[r2SCAN meta-GGA] Cs2CuMnI5Cl (space group Fmm2): hole mass (harmonic mean over directions) = 1.012 m_e, largest spin moment on one atom = 4.094 μB